First-principles data

Compound, System, Functional, Remark, Principal ⁷Li hyperfine value (smallest in size) [MHz], Principal ⁷Li hyperfine value (middle in size) [MHz], Principal ⁷Li hyperfine value (largest in size) [MHz]
monoclinic hafnia, "substitutional Li impurity at the Hf site (Li(Hf)), charge -2, spin 1/2, about C1 symmetry, nucleus: Li with 5 O at 1.93 to 2.27 Å, part of the defect, 2.18 Å from the atom with the most spin", HSE06 hybrid DFT, this charge is never the stable one, 2.63, -3.69, -4.01